DFT results

At the HSE06 level, a complex of a substitutional B impurity at the Ga site and a substitutional F impurity at the N site in wurtzite GaN [P6$_3$mc] (charge +1, spin 1/2, about C1 symmetry, nucleus: Ga with 3 N at 1.95 to 1.96 Å, with the most spin) (remark: this charge is never the stable one; the isotropic part lacks core polarization) shows an isotropic hf interaction constant a of ⁶⁹Ga of 2275 MHz and an axial hyperfine coupling constant b of ⁶⁹Ga (with A∥ = a + 2b) of 85.4 MHz.